Calculated properties

HSE06 fit to orders gives nickel ferrite (C2/m) (transition: either) a Curie-Weiss temperature by the fit to orders in HSE06 of -893 K.

HSE06 fit to orders gives Mn3Na2O6Si (P-31m) (transition: Néel) a Curie-Weiss temperature by the fit to orders in HSE06 of -1646 K.

HSE06 fit to orders gives Cu2NiO16V4Zn3 (C2/m) (transition: Curie) a Curie-Weiss temperature by the fit to orders in HSE06 of -9 K.

HSE06 fit to orders predicts that Ni2O(SO4) (I41/amd) (transition: Néel) has a Curie-Weiss temperature by the fit to orders in HSE06 of 11 K.

HSE06 fit to orders gives B2O4V (P21) (transition: Néel) a Curie-Weiss temperature by the fit to orders in HSE06 of -83 K.

HSE06 fit to orders predicts that CuFeIn2O5 (P-6m2) (transition: Néel) has a Curie-Weiss temperature by the fit to orders in HSE06 of -1076 K.

HSE06 fit to orders gives K3Nb2O9Os (Cmcm) (transition: Néel) a Curie-Weiss temperature by the fit to orders in HSE06 of -635 K.